{"formula": "CuPdTiY", "sg": "F-43m, cubic", "xc": "hybrid DFT (HSE06)", "remark": "doubtful: the cell is unstable against strain in DFT", "shear modulus (VRH average) [GPa]": 28.76, "E_Hill [GPa]": 77.65, "second-order elastic constant C11 [GPa]": 119.3, "second-order elastic constant C12 [GPa]": 69.97, "second-order elastic constant C44 [GPa]": 31.84, "polycrystalline Poisson's ratio ν (Hill average)": 0.350}
{"formula": "BiIn2Ni4SbTi4", "sg": "I-4, tetragonal", "case": "-1.5% isotropic strain within the (001) plane", "xc": "r²SCAN+SOC", "E_strained − E_unstrained [meV atom⁻¹]": 6.393, "mean in-plane normal stress in the tension-positive convention [GPa]": -3.993}
{"formula": "aluminium monoselenide", "sg": "Fm-3m, cubic", "xc": "DFT (r2SCAN)", "electronic DOS in a window of about ±0.4 eV centered on the Fermi energy [states/eV per atom]": 0.396, "highest Γ-point phonon frequency of the simulation cell [cm^-1]": 153.0}
{"formula": "ordered Hf0.5Zr0.5MoGe", "sg": "I4mm, tetragonal", "xc": "DFT (r2SCAN)", "ρ [g/cm^3]": 9.583, "average nearest-neighbor distance ⟨dNN⟩ [Å]": 2.728, "length of lattice vector a [Å]": 3.833, "lattice constant c [Å]": 14.32, "average Mo-site bond length (8 nearest neighbors) [Å]": 2.712}
{"formula": "Pr2Co3CuB4", "sg": "C222", "xc": "PET-OMat-S (machine-learned potential)", "formation enthalpy [eV/atom]": -0.3}
{"formula": "Al3PSb2", "sg": "I-4m2", "case": "at 6 GPa", "xc": "DFT (PBEsol)", "remark": "without LO-TO splitting", "highest-frequency Γ mode without LO–TO splitting [cm^-1]": 421}
{"formula": "NiRu2W", "sg": "P4/mmm, tetragonal", "case": "uniaxial strain ∥ [001]: -2%", "xc": "hybrid DFT (HSE06)", "min. optical phonon freq. at Γ (imag. as negative) [cm^-1]": 109.8}
{"formula": "Al3As6In4P", "sg": "R3m, rhombohedral", "xc": "DFT (r2SCAN)", "harmonic mean of the directional hole effective masses [m0]": 0.181}
{"formula": "Al4CdSb4Te", "sg": "R3m, rhombohedral", "xc": "optB86b-vdW", "harmonic mean of the directional hole effective masses [m0]": 0.182}
{"formula": "GaAl5Sb6", "sg": "Pmm2", "xc": "DFT (PBEsol)", "shear modulus (VRH average) [GPa]": 29.23, "E_Hill [GPa]": 74.21, "polycrystalline Poisson's ratio ν (Hill average)": 0.269, "empirically predicted hardness HV [GPa]": 4.414, "speed of sound (longitudinal, polycrystalline) [km/s]": 4.573}
{"formula": "Ge5C3", "sg": "I-42m", "xc": "DFT (r2SCAN)", "calculated direct gap Eg,dir [eV]": 0.470}
{"formula": "La2NiP2", "sg": "I4/mmm", "case": "+3% biaxial strain in the (100) plane", "xc": "DFT-LDA", "electronic DOS in a window of about ±0.2 eV centered on the Fermi energy [states/eV per atom]": 0.283, "E_strained − E_unstrained [meV atom⁻¹]": 17.17, "mean in-plane normal stress in the tension-positive convention [GPa]": 3.781}